Computed values

Q: What does PBEsol give for Zr3N4 (zirconium(IV) nitride) (space group C2/m) (remark: doubtful: two programs disagree under PBEsol)?
A: The formation energy from the elements is -1.71 eV atom⁻¹.

Task: estimate the r2SCAN result for InCu2Y2 (space group Immm).
Answer: formation energy from the elements -0.41 eV atom⁻¹

Q: What does HSE06 give for AgAuInAlS2Se2 (space group C2)?
A: The formation energy from the elements is -0.60 eV atom⁻¹.

Q: What does PBEsol give for MgCs2I4 (space group I4/mmm)?
A: The formation energy from the elements is -1.53 eV atom⁻¹.

Q: What does r2SCAN give for PtMoNb6 (space group Pm-3)?
A: The formation energy from the elements is -0.24 eV atom⁻¹.

Task: estimate the PBEsol result for In4AlGa2P7 (space group Imm2).
Answer: formation energy from the elements -0.31 eV atom⁻¹

Q: What does r2SCAN give for AlCu2 (space group P-3m1) (remark: doubtful: it includes the strain energy of another functional's geometry)?
A: The formation energy from the elements is -0.22 eV atom⁻¹.
Experiment gives AlCu2 (γ) a formation enthalpy of -68.9 kJ/mol.

Task: estimate the PET-MAD-S 1.6 (machine-learned potential) result for CuZrHf (space group I4mm).
Answer: formation energy from the elements -0.15 eV atom⁻¹

Q: What does HSE06 give for MgK2ZnF6 (space group Fm-3m) (remark: doubtful: it includes the strain energy of another functional's geometry)?
A: The formation energy from the elements is -3.07 eV atom⁻¹.

Task: estimate the LDA result for PbAg3Ba (space group I4mm).
Answer: formation energy from the elements -0.18 eV atom⁻¹

Q: What does PET-MAD-S 1.6 (machine-learned potential) give for AlB2-type TaB2 (space group P6/mmm)?
A: The formation energy from the elements is -0.70 eV atom⁻¹.
Experimentally, TaB2 (P6/mmm) has a formation enthalpy of -52 kcal/mol (hexagonal).

Q: What does HSE06 give for LaAg4In2 (space group I4/mmm) (remark: doubtful: it includes the strain energy of another functional's geometry)?
A: The formation energy from the elements is -0.28 eV atom⁻¹.

Q: What does LDA give for SnGeSi2O8 (space group P2/m)?
A: The formation energy from the elements is -2.47 eV atom⁻¹.

Task: estimate the r2SCAN+D3(BJ)-ATM+SOC result for TiMo2Pt (space group P42/mmc) (remark: doubtful: it includes the strain energy of another functional's geometry).
Answer: formation energy from the elements -0.34 eV atom⁻¹

Q: What does LAK give for ZrMo2SiC4 (space group P3m1)?
A: The formation energy from the elements is 0.06 eV atom⁻¹.

Q: What does r2SCAN give for PbAg2Te3 (space group Imm2)?
A: The formation energy from the elements is -0.11 eV atom⁻¹.